First-principles data

Al₂SiO₅ [Cmcm] by r²SCAN => ε(0) 11.3; vs experiment: Al2SiO5 (sillimanite, Pnma): static permittivity 9.3
Co₃PdNi₆ [P2₁/m], (010) surface, 5.2 Å film by HSE => WF 4.53 eV
IrNi₅ [P-62m], neutral Ni antisite on the Ir site, 36-atom cell by BEEF-vdW (remark: doubtful) => net spin magnetization integrated over the cell 24.89 μ_B
Sc5As3 [P63/mcm], neutral Sc vacancy (8-fold site), 48-atom cell, Sc-rich by LDA (remark: doubtful: it includes the strain energy of another functional's geometry) => defect formation energy 1.49 eV
Ca₂MnSbO₆ [P2₁/m], Mn-site Fe, 1 in 4 by r²SCAN (remark: not the ground state) => a-axis lattice constant 5.490 angstrom, b 7.637 angstrom, lattice parameter c 5.594 angstrom, avg. dopant–NN distance (4 neighbors) 1.993 angstrom, lattice volume change on a per-atom basis -0.226 %
Mn₂FeGa [Fm-3m], (110) surface, 6.1 Å film by GGA-PBEsol => density of electronic states g(E) within roughly 0.2 eV on either side of the Fermi level 1.118 states/eV per atom, spin polarisation of the electronic states near the Fermi level 8.76 %, largest single-site spin moment (m_max) 3.243 μ_B
Y₂AgGe₂ [P4/mbm], Ge-site Si, 1 in 12 by HISS => density of electronic states g(E) within roughly 0.4 eV on either side of the Fermi level 0.325 states/eV per atom
Pt3Ni5GeSi3 [Pm], neutral O interstitial, 24-atom cell, from the pure elements by OFR2 (remark: doubtful: it includes the strain energy of another functional's geometry) => defect formation energy 0.69 eV
CaMg₅Se₆ [C2/m], neutral native Se interstitial, 36-atom cell by GW (G0W0@PBE) => calculated maximum gap around the Fermi energy 3.035 eV, calculated energy of the lowest unoccupied state relative to the highest occupied state 3.035 eV
Mg₂Ga [R32] by GGA-PBEsol (remark: doubtful) => density of electronic states g(E) within roughly 0.4 eV on either side of the Fermi level 0.352 states/eV per atom
Ba3InO [R-3m], Zn substituting for In, 1 in 7 by r²SCAN (remark: doubtful: the average over energy may be far from the value at the Fermi level itself, and can even change the other way) => density of electronic states g(E) within roughly 0.4 eV on either side of the Fermi level 0.744 states/eV per atom
Ba4Ca5 [I4/mmm] by r²SCAN => a-axis lattice constant 12.40 angstrom, lattice parameter c 6.208 angstrom
Na₂CdCl₄ [Cmmm] by PET-OMAD-S (machine-learned potential) => VRH shear modulus G 11.03 GPa, Young's modulus E in the Hill approximation 27.40 GPa, polycrystalline Poisson's ratio ν (Hill average) 0.242, longitudinal sound velocity vl (polycrystalline) 3.373 km/s, shear sound speed (polycrystalline) 1.968 km/s, Debye temperature (elastic) 222.2 K
Hf₂VC₃ [P-3m1], (10-10) surface, 8.2 Å film by LDA => density of electronic states g(E) within roughly 0.2 eV on either side of the Fermi level 0.475 states/eV per atom
Zr₃Ta₂C₅ [C2/m], (100) surface, 18.7 Å film by r²SCAN => γ_surf 4.25 J/m^2
VRuFePt [Pmmm], Pt-site Au, 1 in 8 by r²SCAN (remark: doubtful) => a-axis lattice constant 3.610 angstrom, b 3.820 angstrom, lattice parameter c 3.981 angstrom, avg. dopant–NN distance (12 neighbors) 2.715 angstrom, lattice volume change on a per-atom basis 0.422 %